Calculated properties

Mo(110)/w-Al₀.₆₇Sc₀.₃₃N(0001)/Mo(110) capacitor in short circuit, 8 cation planes thick, ordered alloy with zigzag chains of the rarer cation, bcc Mo strained to fit the film, abrupt single-domain model, with Al in place of all the outermost cations at its top interface, at the top electrode / PBEsol on r²SCAN+rVV10 geometries (remark: the same calculation in r2SCAN+rVV10 missed its lab check; includes any change in the interface's bonding) / change in electron Schottky barrier height on polarization reversal (P away from minus toward the electrode) -0.35 eV
a shorted capacitor of polar (Pca21) Hf0.5Zr0.5O2 (001) between Ta-ended TaC(111) electrodes, 8 cation planes thick, ordered alloy, rock-salt TaC strained to fit the film, abrupt single-domain model, polarization counted from cubic fluorite / PBEsol with a finer k-mesh on r²SCAN+rVV10 geometries (remark: the same calculation in r2SCAN+rVV10 missed its lab check; includes any change in the interface's bonding) / change in electron Schottky barrier height on polarization reversal (P away from minus toward the electrode) -0.71 eV
Pt(111)/w-AlN(0001)/Pt(111) capacitor in short circuit, 8 cation planes thick, fcc Pt strained to fit the film, abrupt single-domain model, with 2/3 N added for each outermost cation at its top interface, at the top electrode / PBEsol with a finer k-mesh on r²SCAN+rVV10 geometries (remark: the same calculation in r2SCAN+rVV10 missed its lab check; an electrode reconstructed; includes any change in the interface's bonding) / change in electron Schottky barrier height on polarization reversal (P away from minus toward the electrode) 0.52 eV
a shorted capacitor of polar (Pca21) Hf0.5Zr0.5O2 (001) between Ti-ended TiN(111) electrodes, 8 cation planes thick, ordered alloy, rock-salt TiN strained to fit the film, abrupt single-domain model, polarization counted from cubic fluorite, with 1/2 O added for each outermost cation at its top interface, at the top electrode / TASK on r²SCAN+rVV10 geometries (remark: the same calculation in r2SCAN+rVV10 missed its lab check; electrons in the film probably pin an interface's barrier; includes any change in the interface's bonding) / change in electron Schottky barrier height on polarization reversal (P away from minus toward the electrode) 0.35 eV
ferroelectric Pca2_1 Hf₀.₅Zr₀.₅O₂(001) film sandwiched between Mo(110) electrodes under short-circuit conditions, 8 cation planes thick, ordered alloy, bcc Mo strained to fit the film, abrupt single-domain model, polarization counted from cubic fluorite, with Ti in place of all the outermost cations at its top interface, at the bottom electrode / RPBE on r²SCAN+rVV10 geometries (remark: the same calculation in r2SCAN+rVV10 missed its lab check; includes any change in the interface's bonding) / change in electron Schottky barrier height on polarization reversal (P away from minus toward the electrode) 0.02 eV
short-circuited Pt(111)/Hf₀.₅Zr₀.₅O₂(111)/Pt(111) capacitor with the film in the ferroelectric Pca2_1 phase, 6 cation planes thick, ordered alloy, fcc Pt strained to fit the film, abrupt single-domain model, polarization counted from cubic fluorite, with Ta in place of all the outermost cations and 1/2 O added for each outermost cation at its top interface, at the bottom electrode / TASK on r²SCAN+rVV10 geometries (remark: the same calculation in r2SCAN+rVV10 missed its lab check; an electrode reconstructed; includes any change in the interface's bonding) / change in electron Schottky barrier height on polarization reversal (P away from minus toward the electrode) -0.07 eV
shorted FeCAP made of (001)-oriented Pca21 HfO₂ and (0001)-oriented, titanium-terminated TiB₂ electrodes, single-domain film of 8 cation layers, sharp interfaces, TiB₂ (AlB₂ structure) strained to the film lattice, P relative to cubic fluorite / RPBE on r²SCAN+rVV10 geometries (remark: the same calculation in r2SCAN+rVV10 missed its lab check; includes any change in the interface's bonding) / change in electron Schottky barrier height on polarization reversal (P away from minus toward the electrode) 0.38 eV
ferroelectric Pca2_1 ZrO₂(001) film sandwiched between Mo(110) electrodes under short-circuit conditions, 8 cation planes thick, bcc Mo strained to fit the film, abrupt single-domain model, polarization counted from cubic fluorite, with 1/2 O removed and 1/2 F added for each outermost cation at its top interface, at the bottom electrode / r²SCAN+rVV10 (remark: this method missed its lab check; includes any change in the interface's bonding) / change in electron Schottky barrier height on polarization reversal (P away from minus toward the electrode) 0.03 eV / effective screening length of the electrodes 0.003 angstrom
t-PbZr₀.₅Ti₀.₅O₃(001) (space group P4mm) between Co-terminated CoAl(001) electrodes in short circuit, 16 cation planes thick, ending in (Zr,Ti)O2 below and PbO above, ordered alloy, CsCl-type CoAl strained to fit the film, abrupt single-domain model, at the bottom electrode / PBEsol on r²SCAN+rVV10 geometries (remark: the same calculation in r2SCAN+rVV10 missed its lab check; sensitive to spin; a band edge is near the Fermi level in r2SCAN+rVV10, so carriers may spill into the film; includes any change in the interface's bonding) / change in electron Schottky barrier height on polarization reversal (P away from minus toward the electrode) 1.10 eV
ferroelectric Pca2_1 HfO₂(001) film sandwiched between Mo(110) electrodes under short-circuit conditions, 8 cation planes thick, bcc Mo strained to fit the film, abrupt single-domain model, polarization counted from cubic fluorite, with 1 O removed for each outermost cation at its top interface, at the bottom electrode / PBEsol on r²SCAN+rVV10 geometries (remark: the same calculation in r2SCAN+rVV10 missed its lab check; includes any change in the interface's bonding) / change in electron Schottky barrier height on polarization reversal (P away from minus toward the electrode) -0.64 eV
a shorted capacitor of polar (Pca21) HfO2 (001) between Si-ended CoSi2(001) electrodes, 8 cation planes thick, fluorite-type CoSi2 strained to fit the film, abrupt single-domain model, polarization counted from cubic fluorite / r²SCAN+rVV10 (remark: this method missed its lab check; the electrode is strained by up to 5.6%; includes any change in the interface's bonding) / change in electron Schottky barrier height on polarization reversal (P away from minus toward the electrode) 0.03 eV / effective screening length of the electrodes 0.002 angstrom
(0001)-oriented wurtzite-type Al₀.₈₆Sc₀.₁₄N between Ti(0001) electrodes at zero bias, single-domain film 8 cation planes thick, less abundant cation ordered in zigzag chains, hexagonal close-packed titanium strained to match the film / LDA on r²SCAN+rVV10 geometries (remark: the same calculation in r2SCAN+rVV10 missed its lab check; an interface reacted; includes any change in the interface's bonding) / change in electron Schottky barrier height on polarization reversal (P away from minus toward the electrode) -0.97 eV